First-principles data

According to PBEsol, PdPtNi$_6$ (P$\bar{6}$m2) (superlattice with 1/1 periodicity) has a DOS near E$_F$ (about ±0.4 eV) of 1.630 states/eV per atom, a degree of spin polarisation around E$_F$ of -62.01 % and a maximum site-projected spin moment of 0.699 μB.
At the PBEsol level, Ca6Sn2O (P-3m1) shows a bulk modulus B of 41 GPa.
At the PBEsol level, IrCo$_4$ (C2/m) shows a DOS near E$_F$ (about ±0.4 eV) of 1.425 states/eV per atom, a degree of spin polarisation around E$_F$ of -23.62 % and a maximum site-projected spin moment of 1.506 μB.
According to WC, wolframite-type magnesium molybdate (remark: doubtful: it includes the strain energy of another functional's geometry) has a formation energy of -2.34 eV atom⁻¹. Measurements on MgMoO4 (C2/m) find a formation enthalpy of -2.384 eV/atom (298 K).
According to PBEsol, GdScCu$_4$ (Pmma) (superlattice with 1/1 periodicity) has an atomic volume of 16.2 A^3/atom.
According to PBEsol, HfVSe$_4$ (P$\bar{3}$m1) has a DOS near E$_F$ (about ±0.4 eV) of 0.487 states/eV per atom, a degree of spin polarisation around E$_F$ of 68.63 % and a maximum site-projected spin moment of 1.659 μB.
At the PET-OMat-S (machine-learned potential) level, CrAu$_5$ (Cmmm) shows a formation energy of 0.01 eV atom⁻¹.
At the HSEsol level, InBiTe2 (R-3m) shows a calculated energy band gap of 0.00 eV.
According to r2SCAN, LaCuAuGaGe (P-4m2) (2 + 2 superlattice) has a mass density of 9.172 g cm⁻³, an average distance from each atom to its closest neighbor of 2.687 Å, a unit-cell edge length a of 4.346 Å, a length of lattice vector c of 10.38 Å, an avg. distance from Ge to its 5 NNs of 2.543 Å and an avg. distance from Ga to its 5 NNs of 2.547 Å.
At the PET-OMat-S (machine-learned potential) level, Zr$_2$TaVN$_2$ (P4mm) shows an elastic stiffness coefficient c$_{44}$ of 106.6 GPa, a max. Γ phonon freq. (computed cell) of 533.5 cm-1, a Poisson's ratio (Hill) of 0.274, a polycrystalline longitudinal sound velocity of 6.247 km/s, a transverse acoustic velocity v$_T$ in polycrystalline form of 3.487 km/s and a Debye temperature from elastic constants of 483.2 K.
According to r2SCAN, Zr$_2$Co$_2$Ni (Immm) has a formation energy of -0.22 eV atom⁻¹.
At the HSE06 level, A15 Mo3Sn (Pm-3n) shows a calculated energy band gap of 0.00 eV.